Calculated properties

alpha-germanium, substitutional hafnium (Hf_Ge), neutral, off-site Hf, vacancy–interstitial-like, defect concentration 1×10²⁰ cm⁻³ / HSE06 (partly with r2SCAN force constants) + T-matrix and Boltzmann transport (remark: the same calculation in r2SCAN missed its lab check; rough, as its electronic state depends on the k-points) / average rate of phonon scattering by defects at 0.5 THz 0.85 ns⁻¹ / average rate of phonon scattering by defects at 1 THz 88 ns⁻¹ / average rate of phonon scattering by defects at 1.5 THz 100 ns⁻¹ / average rate of phonon scattering by defects at 2 THz 98 ns⁻¹ / average rate of phonon scattering by defects at 3 THz 150 ns⁻¹ / average rate of phonon scattering by defects at 4 THz 170 ns⁻¹
β-gallium oxide [#12], chromium substitutional on gallium (Cr_Ga), charge +1, spin 1, on the Ga site with 6 O at a mean 2.00 Å, about Cs symmetry, nucleus: Ga with 4 O at 1.82 to 1.89 Å, 3.32 Å from the atom with the most spin, mean of 2 alike / HSE06 hybrid DFT (remark: the isotropic part lacks core polarization) / A_iso(⁶⁹Ga) 15.9 MHz / b(⁶⁹Ga) (axial hf term, A∥ = a + 2b) 1.25 MHz